crystal; space group; theory; electron occupation of the 5d subshell per lanthanum atom; electron occupation of the 4f subshell per lanthanum atom; EF-referenced center of mass of the occupied La 4f partial DOS [eV]; electron occupation of the 5s subshell per antimony atom; EF-referenced center of mass of the occupied Sb 5s partial DOS [eV]; electron occupation of the 5p subshell per antimony atom
AsLa8Sb4Te3; R-3m, no. 166; r²SCAN+rVV10; 2.0; 0.2; -2.00; 1.5; -9.17; 3.7